First-principles data

compound, space group, case, functional, remark, vacuum work function [eV]
Y2PtTe, -, "film, in (11-20) orientation,, slab thickness of about 10 Å, indexed in the ordered cell, Pt atoms nearest the surface replaced with Ir", PBEsol, -, 3.6
tetragonal YC2, -, "(001) surface, film thickness 6.1 Å", MS0, -, 4.1
Y3Zn2Ga, -, "film, in (110) orientation,, thickness of about 8 Å, with substitution of the outermost Ga by Sn", r2SCAN, -, 3.8
tetragonal CaHf4Zn5, "P4/mmm, no. 123", "(110) surface, film thickness 9.4 Å", LDA, -, 3.3
tetragonal Pt4AuCu, "P4/mmm, no. 123", "(110) surface, film thickness 9.8 Å", vdW-DF3-opt2, -, 5.8
TiNiSi-type LaPdSn, -, "(001) surface, film thickness 7.9 Å", r²SCAN+SOC, -, 2.9
BaPdAg2, R-3m, "(11-20) surface, 9.3 Å film", rev-vdW-DF2, -, 3.6
rhombohedral KIrF6, "R-3m, no. 166", "(11-20) surface, film thickness 7.6 Å", PBEsol, -, 7.0
tetragonal MgRh2Zn2, "P4/mbm, no. 127", "(100) surface, film thickness 13.8 Å", HSE06, -, 4.1
monoclinic PdAgF4, "P2_1/c, no. 14", "(001) surface, film thickness 5.6 Å", HSE06, -, 7.8
MgHf4N5, -, "film, in (001) orientation,, approx. thickness: 9 Å, orientation: {100} (parent cubic basis)", optB86b-vdW, -, 2.2
VMo4Si3, -, "film, in (101) orientation,, slab thickness of about 11 Å, indexed in the ordered cell, Mo atoms nearest the surface replaced with Nb", r2SCAN, -, 4.0
orthorhombic InGa2P2Sb, "Imm2, no. 44", "(010) surface, film thickness 6.2 Å", PBEsol, -, 4.7
monoclinic Sc8C2N3, "C2/m, no. 12", "(110) surface, film thickness 11.0 Å", r2SCAN, -, 3.2
hexagonal Mg5Zn, "P-6m2, no. 187", "(11-20) surface, film thickness 4.7 Å", PBEsol, -, 3.6
tetragonal HfCu4Zn4, "I4/mmm, no. 139", "(100) surface, film thickness 8.4 Å", vdW-DF2, -, 4.9
trigonal Ni2Au3CuSn6, "P-31m, no. 162", "(11-20) surface, film thickness 10.7 Å", AM05, -, 4.2
monoclinic SrCaAg, "C2/m, no. 12", "(001) surface, film thickness 7.2 Å", r2SCAN, -, 2.8
tetragonal Sc2HfCu, "P4/mmm, no. 123", "(110) surface, film thickness 4.4 Å", PBEsol, -, 3.3
rhombohedral SrMg2Zn2In2, "R-3m, no. 166", "(11-20) surface, film thickness 6.9 Å", PBEsol, -, 3.8
CsCl-type ScPt, -, "(110) surface, film thickness 13.8 Å", PBEsol, -, 3.7
hexagonal BaTaSe3, "P6_3/mmc, no. 194", "(10-10) surface, film thickness 18.4 Å", vdW-DF-cx, doubtful, 3.1
monoclinic CrP2, "C2/m, no. 12", "(100) surface, film thickness 10.6 Å", r²SCAN+rVV10, -, 4.7
orthorhombic Au2SnBi, "Pmmn, no. 59", "(100) surface, film thickness 8.8 Å", r2SCAN, -, 4.4